Calculated properties

We ran DFT-r2SCAN on the (10-17) surface plane of Co₂Mn₅ [R-3m, rhombohedral] and found that its work function Φ is 4.50 eV.

When the (111) surface plane of A15 Mo₃Si [Pm-3n, cubic] is calculated with DFT-r2SCAN, the work function Φ is 4.13 eV.